Simulation summary

Compound	Symmetry	System	Method	Remark	Result
YAG (yttrium aluminum garnet)	Ia-3d, No. 230	Ag on the Y site	DD-RSH-CAM	-	ZPL (e⁻ capture at q = -1) 4.34 eV; relaxation energy for electron capture in charge state -1 1.42 eV; average phonon energy ⟨ħω⟩ for electron trapping at a defect of charge -1 65 meV; HR factor S, lower limit (e⁻ capture, charge state -1) 21.8; classical CC-diagram barrier to nonradiative electron trapping by a defect of charge -1 1.51 eV; luminescence band maximum for radiative capture of an electron by the defect with charge -1 2.92 eV
CdMg3Te4	P-43m, No. 215	Au on the Mg site, ordered phase of the alloy	DD-RSH-CAM	this method missed its lab check on levels	ZPL (e⁻ capture at q = 0) 2.35 eV; relaxation energy for electron capture in charge state 0 0.26 eV; average phonon energy ⟨ħω⟩ for electron trapping at a defect of charge 0 20 meV; HR factor S, lower limit (e⁻ capture, charge state 0) 12.7; classical CC-diagram barrier to nonradiative electron trapping by a defect of charge 0 4.20 eV; luminescence band maximum for radiative capture of an electron by the defect with charge 0 2.09 eV